Calculated properties

Formula	Symmetry	Method	T_lum (film thickness 10 nm) [%]
Ba2Sb3	Immm, no. 71	r2SCAN+rVV10	32
BiMg3N	C2/m, no. 12	r2SCAN meta-GGA	34
Cl2Po2Th	C2/m, no. 12	r2SCAN+rVV10	62
TaSbSe4	C2/m	r2SCAN+rVV10	45